Calculated properties

## monoclinic HfO2 in P21/c, Si on Hf's site next to Si on Hf's site, net spin 0 μB at charge -2 and 1 μB at charge -3, in a metastable form at charge -2
DD-r2SCAN results
remark: a lower electronic state was found; one charge is never the lowest (negative U); the pair isn't bound at some charges; from an extrapolated curve; such values missed their lab check
ΔE$_{rel}$ at q = -3, initial geometry q = -2: 3.06 eV

## isolated Ta adatom at the A-type step (square microfacet) of Cu(111)
transition-state theory on RPBE with r2SCAN+rVV10's prefactor results
remark: the same calculation in r2SCAN+rVV10 missed its lab check on barriers; the adatom is metastable, as it's lower once it enters or rearranges the surface; functionals disagree on its spin; the prefactor is assumed, and may be tenfold off; only a scale, as the barrier is under 3 kT
exchange-mediated step-descent rate per path, 25 °C: 1.3e+12 s⁻¹
exchange-mediated step-descent rate per path, 100 °C: 1.4e+12 s⁻¹
exchange-mediated step-descent rate per path, 250 °C: 1.4e+12 s⁻¹
exchange-mediated step-descent rate per path, 400 °C: 1.5e+12 s⁻¹

## fluorinated wurtzite ZnO(10-10), with 11.9 F per nm², ligand transfer F* + SiHCl(CH3)2 → Cl* + SiHF(CH3)2, which hands Cl to a top Zn atom (originally bonded to 4 F and 1 O), 1.34 nm² cell
r2SCAN+rVV10 results
remark: not checked against measurements; the surface is metastable, as it has a lower form
energy of the deepest minimum found relative to the separated reactants: -1.66 eV
energy change from the most tightly bound state found to the separated products: 0.73 eV

## adsorbate-free Rh(111) surface, ordered monolayer of the phosphonic acid C6H7O3P (R-PO(OH)2 → RPO3H* + ½ H2, R = phenyl), areal density 4.02 nm⁻², 2-molecule supercell
r2SCAN+rVV10 on rev-vdW-DF2 geometries results
remark: this kind of calculation missed its lab check; such changes were mostly too negative
ΔΦ: -1.65 eV